Ti3IrO(130) (space group Cmcm); r2SCAN meta-GGA; surface energy σ: 1.90 J/m2
MgZnSnIrSbO8(210) (space group P2_12_12_1); r2SCAN meta-GGA (remark: perhaps lowered by a distortion); surface energy σ: 1.21 J/m2
Ba16HgPt7O24(010) (space group Amm2); r2SCAN meta-GGA; surface energy σ: 1.15 J/m2
Ca2Bi2O7(10-1) (space group C2/c); r2SCAN meta-GGA; surface energy σ: 0.88 J/m2
CsNbWO5F2(001) (space group P1); r2SCAN+rVV10; surface energy σ: 0.22 J/m2
KIrGe(001) (space group P4/nmm); r2SCAN meta-GGA; surface energy σ: 0.08 J/m2
CoRu3 (space group P63/mmc), (0001) surface; r2SCAN meta-GGA; surface energy σ: 2.58 J/m2
Ti3Ru6AlSi2(33-1) (space group C2/m); r2SCAN meta-GGA; surface energy σ: 2.63 J/m2
RbRh2HgSn5(001) (space group I4/mcm), a different cut; r2SCAN meta-GGA; surface energy σ: 0.28 J/m2
SmRuGe (space group I4/mmm), (001) surface; r2SCAN meta-GGA; surface energy σ: 0.56 J/m2
L10 FeNi(100) (space group P4/mmm); r2SCAN meta-GGA; surface energy σ: 2.57 J/m2
Ag3SbO4(110) (space group P4_122); r2SCAN meta-GGA; surface energy σ: 0.69 J/m2